Computed values

| Formula | System | Method | Remark | Result |
|---|---|---|---|---|
| bare Mo(110) surface | ordered monolayer of the thiol C6H5F9S (R-SH → RS* + ½ H2, R = 1H,1H,2H,2H-perfluorohexyl) | optB88-vdW on rev-vdW-DF2 geometries | this kind of calculation missed its lab check | most favourable monolayer density in terms of energy per molecule (of 2.38, 2.86 and 3.58) 2.86 molecules/nm² |
| free pair of neutral copper and xenon atoms | lowest electronic state found, relative to the separate atoms | scalar-relativistic ωB97M-V | not checked against measurements | interaction energy ΔE_int at 2.2 Å 0.803 eV; interaction energy ΔE_int at 2.4 Å 0.301 eV; interaction energy ΔE_int at 2.6 Å 0.103 eV |
| AlH(N(CH3)2)2 adsorbed on Al-terminated RuAl(100) | - | detailed balance with unit sticking on rev-vdW-DF2 | this method missed its lab check on binding energies | common logarithm of the desorption rate coefficient k_des in s⁻¹ at 200 °C -14.5; common logarithm of the desorption rate coefficient k_des in s⁻¹ at 300 °C -8.5; common logarithm of the desorption rate coefficient k_des in s⁻¹ at 400 °C -4.3 |
| hydroxylated α-Al2O3(0001), with 15.3 bridging OH per nm² | surface O atom (bonded to H and 2 Al, and to Hf of the adsorbate; donating an H bond to O; level with the adsorbate-free surface's top heavy atom) beside the adsorbed product of the step O-H* + O-HfCl3* → (O)2HfCl2* + HCl (earlier: HfCl4 binds at O-H and loses Cl as HCl), coverage 0.73 per nm² | r2SCAN on r2SCAN+rVV10 geometries | the product may have lower forms | ground-state Bader charge of O -1.49 e; Bader atomic charge q(O) in the core-hole final state, hole charge counted -1.07 e |
| Si₀.₅Ge₀.₅(100)-(2×1) with one H per dimer atom, after substituting Br for 0.8 H per nm² | reaction H(surface) + HBr(g) → Br(surface) + H2(g), 1.23 nm² cell | r2SCAN+rVV10 | this method missed its lab check on metals; one random arrangement of the alloy | coverage-averaged reaction energy, 0 → this coverage -0.93 eV |
| CH₂ on Al/Sc-terminated Al₃Sc(111) | - | r2SCAN+rVV10//rev-vdW-DF2 | the same calculation in rev-vdW-DF2 missed its lab check | E_form using CH₄ gas and H₂ gas as references 0.40 eV |
| cathodic half-reaction converting [Ru(SO₄)(H₂O)₅]⁺ to neutral [Ru(SO₄)(H₂O)₅] in aqueous media | ligand, in any protonation state: sulfate | ωB97M-V/SMD//B3LYP-D4 with no outer waters and a literature proton hydration energy | this method missed its lab check; the method's mean absolute error on like measurements is 0.49 V; a structure keeps a stray imaginary mode | standard half-cell reduction potential versus SHE 0.61 V |
| the gas-phase dissociation GeCl3(OH) → GeCl2(OH) + Cl | - | CCSD(T)//ωB97X-D3(BJ) | not checked against measurements | BDE at 0 K 3.94 eV |